Crystal	Case	Theory	Remark	Bader charge of the attacked P [e]	Bader charge of the leaving O [e]	Bader charge of the molecule's O [e]	Bader charge of the transferred H [e]
borophosphosilicate glass with three B and two P to 14 Si (modelled as Si28B6P4O75)	reaction P-O + CH3OH → P-OCH3 + H-O of one molecule with one P-O bond, at one 1.56 Å bond picked for a low transition state, with the attacked P bonded to 4 O, and the leaving O to 1 P and 1 Si at an angle of 147° to the bond, at the transition state	r²SCAN+rVV10	the glass is a bond-switching model; the highest of 2 saddles; the H passes by way of another atom; a higher saddle may lie on the way	3.74	-1.60	-1.23	0.64